Compound, Space group, Functional, Result
TaMn4Pt, F-43m, r²SCAN, absolute value of the spin moment μS at the Mn site (SOC included) 2.79 Bohr magnetons; absolute value of the spin moment μS at the Pt site (SOC included) 0.15 Bohr magnetons
EuPa2O6, P-3m1, r²SCAN, absolute value of the spin moment μS at the Eu site (SOC included) 6.40 Bohr magnetons; net spin magnetic moment including spin–orbit interaction 6.82 μB per formula unit
PbCe2Cl2, P-3m1, r²SCAN+rVV10, absolute value of the spin moment μS at the Ce site (SOC included) 1.06 Bohr magnetons
Zn3Mn2Ta6O20, P1, r²SCAN+U, absolute value of the spin moment μS at the Mn site (SOC included) 4.14 Bohr magnetons
NaTl3Cu4Te2O12, C2/m, r²SCAN, absolute value of the spin moment μS at the Cu site (SOC included) 0.65 Bohr magnetons
NaYbFeO3, C2/m, r²SCAN+U, absolute value of the spin moment μS at the Yb site (SOC included) 0.77 Bohr magnetons; absolute value of the spin moment μS at the Fe site (SOC included) 3.45 Bohr magnetons; net spin magnetic moment including spin–orbit interaction 4.91 μB per formula unit
K2MnI2Cl2, C2/m, r²SCAN+U+rVV10, absolute value of the spin moment μS at the Mn site (SOC included) 4.37 Bohr magnetons
La2YbNiPt2Pb3, Amm2, r²SCAN, absolute value of the spin moment μS at the Yb site (SOC included) 0.16 Bohr magnetons
NiPt3Al, Cmcm, r²SCAN, absolute value of the spin moment μS at the Ni site (SOC included) 0.81 Bohr magnetons; absolute value of the spin moment μS at the Pt site (SOC included) 0.12 Bohr magnetons; net spin magnetic moment including spin–orbit interaction 1.07 μB per formula unit
TlPuVO6, C2, r²SCAN, absolute value of the spin moment μS at the Pu site (SOC included) 1.53 Bohr magnetons; net spin magnetic moment including spin–orbit interaction 1.88 μB per formula unit
Pu2Pt4GaSi3, P-4m2, r²SCAN, absolute value of the spin moment μS at the Pu site (SOC included) 4.73 Bohr magnetons
CaLaPuO6, P-31c, r²SCAN+U, absolute value of the spin moment μS at the Pu site (SOC included) 1.14 Bohr magnetons
Na2UNpO6, P21/c, r²SCAN+U, absolute value of the spin moment μS at the U site (SOC included) 0.83 Bohr magnetons; absolute value of the spin moment μS at the Np site (SOC included) 1.67 Bohr magnetons
SrCuMnTe3, Cmcm, r²SCAN+rVV10, absolute value of the spin moment μS at the Mn site (SOC included) 4.25 Bohr magnetons; net spin magnetic moment including spin–orbit interaction 4.17 μB per formula unit
CeAc2PaN4, P2/m, r²SCAN, absolute value of the spin moment μS at the Ce site (SOC included) 0.52 Bohr magnetons
Pb2GdTaO6, C2/m, r²SCAN, absolute value of the spin moment μS at the Gd site (SOC included) 6.82 Bohr magnetons; net spin magnetic moment including spin–orbit interaction 6.97 μB per formula unit